1. clean W(110) vs. a-Si3N4 bearing 4.3 NH2/nm² and 4.3 NH/nm², initial uptake of tetrakis(ethylmethylamido)hafnium after the inhibitor acetic acid (100 Pa; a layer with a one-molecule gap in each cell wherever it stays), precursor at 10 Pa: transition-state theory on optB88-vdW//r²SCAN+rVV10 (no better than guessing on published processes) (remark: r2SCAN+rVV10 missed its lab check on sticking probabilities; first steps on ideal surfaces, not a film's selectivity; one patch of a glass that a learned potential made; the slab has a lower form; this approach missed its lab check on selectivity; uptake on Si3N4 may be too low; uptake on W(110) is rough) orders of magnitude by which uptake on W(110) is faster than on Si3N4 at 150 °C -17.8, orders of magnitude by which uptake on W(110) is faster than on Si3N4 at 250 °C -14.8, orders of magnitude by which uptake on W(110) is faster than on Si3N4 at 350 °C -12.7